| compound | symmetry | system | method | result | experiment |
|---|---|---|---|---|---|
| Cd7ZnTe8 | F-43m | - | r2SCAN+rVV10 | ρ 5.72 g/cc; energy above the convex hull of competing phases 7 meV atom⁻¹; atomization energy per atom 2.43 eV/atom | - |
| HgIn₄Se₃ | P1, no. 1 | without spin polarization | r2SCAN+rVV10 | ρ 6.59 g/cc; atomization energy per atom 2.83 eV/atom; density of states at the Fermi energy 0.106 per eV per atom | - |
| AgHf₂ | I4/mmm, no. 139 | - | r2SCAN | ρ 12.64 g/cc; energy above the convex hull of competing phases -34 meV atom⁻¹; atomization energy per atom 5.35 eV/atom; density of states at the Fermi energy 0.37 per eV per atom | - |
| CaAs2P | C2/m | - | r2SCAN+rVV10 | ρ 4.17 g/cc; energy above the convex hull of competing phases 7 meV atom⁻¹; atomization energy per atom 3.68 eV/atom; density of states at the Fermi energy 0.03 per eV per atom | - |
| Al₇GaO₂₄Y₈ | P-1, no. 2 | - | r2SCAN0 | ρ 5.56 g/cc; energy above the convex hull of competing phases 7 meV atom⁻¹ | - |
| La2MgCu2 | P4/mbm | - | r2SCAN+rVV10 | ρ 5.87 g/cc; energy above the convex hull of competing phases -3 meV atom⁻¹; atomization energy per atom 3.86 eV/atom; density of states at the Fermi energy 0.89 per eV per atom | - |
| CsHgNdTe₃ | Cmcm, no. 63 | - | r2SCAN+rVV10 | ρ 6.25 g/cc; energy above the convex hull of competing phases -31 meV atom⁻¹ | - |
| Bi₂FeGaO₆ | R3, no. 146 | - | r2SCAN+U | ρ 8.58 g/cc; energy above the convex hull of competing phases 36 meV atom⁻¹ | - |
| In₄LiMg₅ | P-1, no. 2 | - | r2SCAN | ρ 4.42 g/cc; energy above the convex hull of competing phases 23 meV atom⁻¹; atomization energy per atom 2.13 eV/atom; density of states at the Fermi energy 0.36 per eV per atom | - |
| Nb₃S₂ | I4/mmm, no. 139 | - | r2SCAN | ρ 6.28 g/cc; energy above the convex hull of competing phases 68 meV atom⁻¹; atomization energy per atom 5.91 eV/atom; density of states at the Fermi energy 0.35 per eV per atom | - |
| half-Heusler MnNiSb | F-43m, no. 216 | - | r2SCAN | ρ 7.65 g/cc; energy above the convex hull of competing phases -120 meV atom⁻¹; atomization energy per atom 3.86 eV/atom; density of states at the Fermi energy 0.29 per eV per atom | density = 7530 kg/m³ (C1_b half-Heusler) |
| Bi₄STe₅ | R-3m, no. 166 | - | r2SCAN+rVV10 | ρ 7.48 g/cc; energy above the convex hull of competing phases 1 meV atom⁻¹; atomization energy per atom 2.88 eV/atom | - |
| Ag₂₄P₇RuTe₃₂ | P1, no. 1 | - | r2SCAN+rVV10 | ρ 6.29 g/cc; atomization energy per atom 2.89 eV/atom | - |
| Ge₄LaMn₆Sn₂ | P6/mmm, no. 191 | - | r2SCAN | ρ 7.02 g/cc; energy above the convex hull of competing phases 126 meV atom⁻¹; atomization energy per atom 3.70 eV/atom; density of states at the Fermi energy 0.52 per eV per atom | - |
| Cd₇Cu₁₆MgO₃₂ | I-4, no. 82 | - | r2SCAN+U | ρ 6.59 g/cc; energy above the convex hull of competing phases 11 meV atom⁻¹ | - |
| Li2SmAu3 | P4/mmm | - | r2SCAN | ρ 11.26 g/cc; energy above the convex hull of competing phases 56 meV atom⁻¹; density of states at the Fermi energy 0.40 per eV per atom | - |
| Lu2Cu2Sn | P4/mbm | - | r2SCAN | ρ 10.10 g/cc; energy above the convex hull of competing phases 18 meV atom⁻¹; atomization energy per atom 4.42 eV/atom; density of states at the Fermi energy 0.48 per eV per atom | - |
| CuScSrTe₃ | Cmcm, no. 63 | - | r2SCAN+rVV10 | ρ 5.83 g/cc; energy above the convex hull of competing phases -7 meV atom⁻¹; atomization energy per atom 4.27 eV/atom | - |
| LaLi₄P₂ | R-3m, no. 166 | - | r2SCAN | ρ 3.18 g/cc; energy above the convex hull of competing phases 10 meV atom⁻¹; atomization energy per atom 3.41 eV/atom; density of states at the Fermi energy 0.28 per eV per atom | - |
| Ca3AsP2 | P-62m | - | r2SCAN | ρ 2.86 g/cc; energy above the convex hull of competing phases 10 meV atom⁻¹; atomization energy per atom 3.92 eV/atom | - |
| Ir₂Y₅ | C2/c, no. 15 | - | r2SCAN | ρ 7.45 g/cc; energy above the convex hull of competing phases -6 meV atom⁻¹; atomization energy per atom 5.66 eV/atom; density of states at the Fermi energy 0.92 per eV per atom | - |
| Li2MnO2 | P-3m1 | - | r2SCAN+U | ρ 3.65 g/cc; energy above the convex hull of competing phases 6 meV atom⁻¹ | - |
| Ba4Ru6O19 | I23 | - | r2SCAN | ρ 5.81 g/cc; energy above the convex hull of competing phases 8 meV atom⁻¹; atomization energy per atom 5.21 eV/atom | - |
| HfSi₂Ti₃ | Fmm2, no. 42 | - | r2SCAN | ρ 6.42 g/cc; energy above the convex hull of competing phases 46 meV atom⁻¹; density of states at the Fermi energy 0.42 per eV per atom | - |
| C₅Ta₂Zr₄ | C2/m, no. 12 | - | r2SCAN | ρ 8.83 g/cc; energy above the convex hull of competing phases -1 meV atom⁻¹; atomization energy per atom 7.90 eV/atom; density of states at the Fermi energy 0.25 per eV per atom | - |
| C₈Ga₃V₁₂ | P6₃/mcm, no. 193 | - | r2SCAN | ρ 6.16 g/cc; atomization energy per atom 6.09 eV/atom; density of states at the Fermi energy 0.492 per eV per atom | - |
| Ga₂NpRu | Cmcm, no. 63 | - | r2SCAN | ρ 10.89 g/cc; energy above the convex hull of competing phases 54 meV atom⁻¹; atomization energy per atom 4.58 eV/atom; density of states at the Fermi energy 0.66 per eV per atom | - |
| C₈ClSi₃V₂₀ | P422, no. 89 | without spin polarization | r2SCAN | ρ 6.07 g/cc; atomization energy per atom 5.81 eV/atom; density of states at the Fermi energy 0.478 per eV per atom | - |
| ScTc₂W | Fm-3m, no. 225 | - | r2SCAN | ρ 11.29 g/cc; energy above the convex hull of competing phases 4 meV atom⁻¹; atomization energy per atom 6.37 eV/atom; density of states at the Fermi energy 0.93 per eV per atom | - |
| BS₃Sc₄ | Cmmm, no. 65 | - | r2SCAN | ρ 3.47 g/cc; energy above the convex hull of competing phases 21 meV atom⁻¹; atomization energy per atom 5.68 eV/atom; density of states at the Fermi energy 0.23 per eV per atom | - |
| Ba₅Sn₃ | I4/mcm, no. 140 | - | r2SCAN | ρ 4.90 g/cc; energy above the convex hull of competing phases 16 meV atom⁻¹; atomization energy per atom 3.27 eV/atom; density of states at the Fermi energy 0.21 per eV per atom | - |
| Ge₄La₂Mn₃Zn | P4₂/mcm, no. 132 | - | r2SCAN | ρ 6.73 g/cc; energy above the convex hull of competing phases 6 meV atom⁻¹; atomization energy per atom 4.07 eV/atom; density of states at the Fermi energy 0.40 per eV per atom | - |